## Zr2Al3C4 in P63/mmc, (0001) surface, ending in Al over C
r2SCAN results
work function: 2.85 eV